Simulation summary

According to r2SCAN, an O atom (bonded to 2 Ga and 1 Zn; 2.95 Å from the defect) at an O vacancy (charge +2; the missing O was bonded to 2 Ga and 1 Zn; nearest metals Ga at 2.3 Å, Zn at 2.6 Å, Ga at 3.0 Å, Ga at 3.4 Å and Zn at 3.4 Å) in amorphous InGaZnO4 (remark: such values missed their lab check; a learned potential made the glass) has a ¹⁷O NMR quadrupolar coupling parameter C_Q of 5.75 MHz and an asymmetry parameter of the nuclear quadrupole interaction of 0.56.